First-principles data

LaLuS3(100) slab (P2_1/m), 20.6 Å thick film; PBEsol; ionization energy 5.59 eV
LaLuO3 (P3m1), (11-20) surface, 7.5 Å film; PBE0@PBE; ionization energy 5.89 eV